Within r2SCAN+U+rVV10, ordered W0.5Mo0.5O3 in P21 is found to have a density of 6.13 g/cm³ and an energy above competing phases of 1 meV/atom.
Ba2Pt3 in Cmce was studied in r2SCAN+rVV10, where its volume equals 25 Å³ per atom.
Zr5B4As2N2 in P-3m1 was studied in r²SCAN, where its net moment equals 0.0 μB per atom.
Li2PbTeO6 in Pnn2 was studied in HSE, where its computed band gap equals 2.7 eV.